Computed values

formula, space group, method, result
NbV2O6, P1, r2SCAN+U shifted to the HSE06 gap, "long-wavelength limit of the optical refractive index n∞ 2.35; optical dielectric constant 5.51; refractive index at 589 nm 2.54; optical anisotropy Δn in the long-wavelength limit 0.197; optical anisotropy Δn (589 nm) 0.365; E_onset (direct absorption, α = 1/μm) 2.44 eV"
plumboselite (Pb3O2(SeO3)), Cmc21, r2SCAN+rVV10, mh* (∥ b) 0.97 m₀; mh* along a 2.8 m₀; hole effective mass along the c axis 7.2 m₀